First-principles data

formula	symmetry	theory	result
NiFeSnO₄	No. 74	r2SCAN+U	nickel 3d occupation number per atom 8.2; mean energy of the filled nickel 3d states measured from the valence band edge -3.44 eV; iron 3d occupation number per atom 6.2; mean energy of the filled iron 3d states measured from the valence band edge -3.44 eV; tin 5s occupation number per atom 0.7; mean energy of the filled tin 5s states measured from the valence band edge -7.94 eV
La₃Pd₈Zn	No. 160	r²SCAN	lanthanum 5d occupation number per atom 2.1; centroid of the occupied La 5d PDOS (EF = 0) -2.88 eV; lanthanum 4f occupation number per atom 0.2; centroid of the occupied La 4f PDOS (EF = 0) -2.43 eV; palladium 4d occupation number per atom 9.3; centroid of the occupied Pd 4d PDOS (EF = 0) -3.05 eV
TaIr₅Al₄	No. 123	r²SCAN	tantalum 5d occupation number per atom 3.9; centroid of the occupied Ta 5d PDOS (EF = 0) -2.93 eV; iridium 5d occupation number per atom 8.1; centroid of the occupied Ir 5d PDOS (EF = 0) -3.77 eV; aluminum 3p occupation number per atom 2.2; centroid of the occupied Al 3p PDOS (EF = 0) -5.34 eV
Sr₂Cd(BO₃)₂	No. 12	r²SCAN	cadmium 4d occupation number per atom 9.9; mean energy of the filled cadmium 4d states measured from the valence band edge -6.54 eV; boron 2p occupation number per atom 1.0; mean energy of the filled boron 2p states measured from the valence band edge -4.22 eV; oxygen 2p occupation number per atom 5.1; mean energy of the filled oxygen 2p states measured from the valence band edge -2.57 eV
LaMnGa₄	No. 51	r²SCAN	gallium 4s occupation number per atom 1.1; centroid of the occupied Ga 4s PDOS (EF = 0) -6.16 eV; gallium 4p occupation number per atom 2.0; centroid of the occupied Ga 4p PDOS (EF = 0) -3.17 eV
LiCo(SO4)(OH)	P21/c	r2SCAN+U	cobalt 3d occupation number per atom 7.2; mean energy of the filled cobalt 3d states measured from the valence band edge -2.35 eV; hydrogen 1s occupation number per atom 0.3; mean energy of the filled hydrogen 1s states measured from the valence band edge -6.40 eV; sulfur 3p occupation number per atom 1.2; mean energy of the filled sulfur 3p states measured from the valence band edge -7.35 eV
Ir₃PdSn₄	No. 10	r²SCAN	tin 5p occupation number per atom 2.4; centroid of the occupied Sn 5p PDOS (EF = 0) -3.64 eV
ScPd₉Ga₂	No. 123	r²SCAN	gallium 4p occupation number per atom 1.9; centroid of the occupied Ga 4p PDOS (EF = 0) -3.83 eV
SrSb2F12	P-1	r2SCAN+rVV10	antimony 5s occupation number per atom 0.6; mean energy of the filled antimony 5s states measured from the valence band edge -6.70 eV; antimony 5p occupation number per atom 0.8; mean energy of the filled antimony 5p states measured from the valence band edge -3.56 eV; fluorine 2p occupation number per atom 5.6; mean energy of the filled fluorine 2p states measured from the valence band edge -1.49 eV
Ba₂InO₃I	No. 129	r2SCAN+rVV10	oxygen 2p occupation number per atom 5.2; mean energy of the filled oxygen 2p states measured from the valence band edge -1.42 eV; iodine 5p occupation number per atom 5.6; mean energy of the filled iodine 5p states measured from the valence band edge -1.08 eV
Sr₂ZnSn₃	No. 194	r²SCAN	zinc 3d occupation number per atom 10; centroid of the occupied Zn 3d PDOS (EF = 0) -7.95 eV; tin 5s occupation number per atom 1.6; centroid of the occupied Sn 5s PDOS (EF = 0) -7.84 eV; tin 5p occupation number per atom 3.5; centroid of the occupied Sn 5p PDOS (EF = 0) -2.67 eV
Sr₈Mg₂Ga	No. 12	r²SCAN	gallium 4s occupation number per atom 1.8; centroid of the occupied Ga 4s PDOS (EF = 0) -5.58 eV; gallium 4p occupation number per atom 3.6; centroid of the occupied Ga 4p PDOS (EF = 0) -0.96 eV
La₂CuTe₄	No. 4	r2SCAN+rVV10	lanthanum 5d occupation number per atom 2.0; lanthanum 4f occupation number per atom 0.2; centroid of the occupied La 4f PDOS (EF = 0) -2.12 eV; copper 3d occupation number per atom 9.8; centroid of the occupied Cu 3d PDOS (EF = 0) -3.00 eV; tellurium 5s occupation number per atom 1.7
YScZn	No. 107	r²SCAN	yttrium 4d occupation number per atom 2.4; centroid of the occupied Y 4d PDOS (EF = 0) -1.30 eV; scandium 3d occupation number per atom 1.9; centroid of the occupied Sc 3d PDOS (EF = 0) -1.11 eV; zinc 3d occupation number per atom 9.9; centroid of the occupied Zn 3d PDOS (EF = 0) -7.20 eV
CsTiI₃	No. 15	r2SCAN+U+rVV10	cesium 5p occupation number per atom 6.0; mean energy of the filled cesium 5p states measured from the valence band edge -8.73 eV; titanium 3d occupation number per atom 2.7; mean energy of the filled titanium 3d states measured from the valence band edge -1.10 eV; iodine 5p occupation number per atom 5.5; mean energy of the filled iodine 5p states measured from the valence band edge -2.69 eV
K₂TlPuF₆	No. 14	r2SCAN+U	potassium 3p occupation number per atom 6.0; mean energy of the filled potassium 3p states measured from the valence band edge -13.81 eV; thallium 6s occupation number per atom 1.8; mean energy of the filled thallium 6s states measured from the valence band edge -4.83 eV; thallium 6p occupation number per atom 0.4; mean energy of the filled thallium 6p states measured from the valence band edge -5.49 eV